Q: What does PBE0-D3(BJ)//ωB97X-D3(BJ) give for the gas-phase dissociative electron attachment e⁻ + MoCpF2 → MoCpF + F⁻ (remark: not checked against measurements; a ground state's spin is unsure)?
A: The thermochemical reaction threshold ΔE(0 K) is 1.52 eV.

Q: What does ωB97M-V//ωB97X-D3(BJ) give for the gas-phase ion-pair formation e⁻ + InH3(NH3) → InH2(NH3)⁺ + H⁻ + e⁻ (remark: not checked against measurements)?
A: The thermochemical reaction threshold ΔE(0 K) is 8.02 eV.

Q: What does CCSD(T)//ωB97X-D3(BJ) give for the gas-phase dissociative electron attachment e⁻ + Si(CF3)Cl3 → SiCl3⁻ + CF3 (remark: not checked against measurements)?
A: The thermochemical reaction threshold ΔE(0 K) is 0.76 eV.

Q: What does CCSD(T)//ωB97X-D3(BJ) give for NbH⁻ formation by electron attachment to gas-phase NbH2 with loss of a neutral hydrogen atom (remark: not checked against measurements; a ground state's spin is unsure)?
A: The thermochemical reaction threshold ΔE(0 K) is 1.88 eV.